Calculated properties

- chalcopyrite CdGeP2, n-type conduction: PBEsol on HSE06 bands total density-of-states effective mass at 300 K 0.11 mₑ, effective DOS at 300 K 0.096 ×10¹⁹ per cm³, S (model, 1e18 cm⁻³, 300 K) -180 μV K⁻¹, calculated maximum power factor S²σ at T = 300 K 17 μW/(cm K²), ion-clamped dielectric constant 10.2, total dielectric constant (electronic + ionic) 12.6
- MgAl2O4 spinel (space group Fd-3m), free holes: PBEsol on HSE06 bands+SOC total density-of-states effective mass at 300 K 15 mₑ, effective DOS at 300 K 140 ×10¹⁹ per cm³, S (model, 1e18 cm⁻³, 300 K) 760 μV K⁻¹, calculated maximum power factor S²σ at T = 300 K 14 μW/(cm K²), ion-clamped dielectric constant 2.80, total dielectric constant (electronic + ionic) 7.7
- chalcopyrite ZnGeP2 (space group I-42d), n-type conduction: PBEsol on HSE06 bands+SOC (remark: The power factor isn't converged with the carriers' mesh of wavevectors) total density-of-states effective mass at 300 K 1.0 mₑ, effective DOS at 300 K 2.5 ×10¹⁹ per cm³, S (model, 1e18 cm⁻³, 300 K) -430 μV K⁻¹, calculated maximum power factor S²σ at T = 300 K 36 μW/(cm K²), ion-clamped dielectric constant 10.3, total dielectric constant (electronic + ionic) 12.0
- ordered GeSe0.5S0.5 (space group P2_1/m), free holes: PBEsol on HSE06 bands total density-of-states effective mass at 300 K 1.3 mₑ, effective DOS at 300 K 3.9 ×10¹⁹ per cm³, S (model, 1e18 cm⁻³, 300 K) 510 μV K⁻¹, calculated maximum power factor S²σ at T = 300 K 6.3 μW/(cm K²), ion-clamped dielectric constant 11.9, total dielectric constant (electronic + ionic) 19.5
- ordered In0.25Al0.75Sb (space group P-43m), n-type conduction: PBEsol on HSE06 bands+SOC total density-of-states effective mass at 300 K 0.31 mₑ, effective DOS at 300 K 0.44 ×10¹⁹ per cm³, S (model, 1e18 cm⁻³, 300 K) -320 μV K⁻¹, calculated maximum power factor S²σ at T = 300 K 18 μW/(cm K²), ion-clamped dielectric constant 11.1, total dielectric constant (electronic + ionic) 12.6
- 2H-SnS2 (space group P-3m1), holes: PBEsol on HSE06 bands+SOC total density-of-states effective mass at 300 K 6.8 mₑ, effective DOS at 300 K 44 ×10¹⁹ per cm³, S (model, 1e18 cm⁻³, 300 K) 660 μV K⁻¹, calculated maximum power factor S²σ at T = 300 K 8.6 μW/(cm K²), ion-clamped dielectric constant 6.70, total dielectric constant (electronic + ionic) 13.7
- pyrite-type SnO2, free holes: PBEsol on HSE06 bands (remark: At their thermal speed the carriers would travel less than 0.5 nm between collisions, so transport in bands, which the calculation assumes, doesn't hold) total density-of-states effective mass at 300 K 14 mₑ, effective DOS at 300 K 130 ×10¹⁹ per cm³, S (model, 1e18 cm⁻³, 300 K) 760 μV K⁻¹, calculated maximum power factor S²σ at T = 300 K 9.8 μW/(cm K²), ion-clamped dielectric constant 4.70, total dielectric constant (electronic + ionic) 24.8
- ordered ZnSe0.75S0.25 (space group P-43m), free holes: PBEsol on HSE06 bands+SOC total density-of-states effective mass at 300 K 1.1 mₑ, effective DOS at 300 K 2.8 ×10¹⁹ per cm³, S (model, 1e18 cm⁻³, 300 K) 460 μV K⁻¹, calculated maximum power factor S²σ at T = 300 K 8.9 μW/(cm K²), ion-clamped dielectric constant 5.90, total dielectric constant (electronic + ionic) 9.0
- hexagonal Li2O2 (space group P6_3/mmc), n-type conduction: PBEsol on HSE06 bands total density-of-states effective mass at 300 K 1.3 mₑ, effective DOS at 300 K 3.9 ×10¹⁹ per cm³, S (model, 1e18 cm⁻³, 300 K) -470 μV K⁻¹, calculated maximum power factor S²σ at T = 300 K 3.6 μW/(cm K²), ion-clamped dielectric constant 2.70, total dielectric constant (electronic + ionic) 8.6